rev-vdW-DF2 gives an atomic F overlayer on CoAl(110) with mixed Al/Co termination (4.4 F atoms/nm²) (remark: this method missed its lab check on pure metals) an average adsorption energy per F atom relative to HF(g) − ½ H2(g), negative if exothermic of -1.12 eV.
BEEF-vdW on rescaled rev-vdW-DF2 geometries predicts that a layer of atomic fluorine on the (110) surface of molybdenum (10.7 F atoms/nm²) (remark: the same calculation in rev-vdW-DF2 missed its lab check on pure metals) has an average adsorption energy per F atom relative to HF(g) − ½ H2(g), negative if exothermic of -1.24 eV.